Simulation summary

crystal & space group & theory & remark & magnetic moment per atom [μB/atom] \\
\hline
Sr2GaMnO5F & Pmmm & HSEsol & not the ground state & 0.30 \\